First-principles data

compound, space group, method, net moment per magnetic atom with spins free to turn [μB]
CuMnSc₂O₅, #187, r²SCAN+U, 0.00
CuFeSc₂O₅, #33, r²SCAN+U, 0.00
manganese bismuth telluride, #166, r²SCAN+rVV10, 0.00
monoclinic wolframite-type cupric tungstate, #13, r²SCAN+U, 0.00
Y₂Cu₂O₅, #62, r²SCAN+U, 0.00
MnPdF₆, #148, r²SCAN+U, 0.00
Fe₅O₇, #8, r²SCAN+U, 0.80
Cu₃TcO₄, #215, r²SCAN+U, 0.00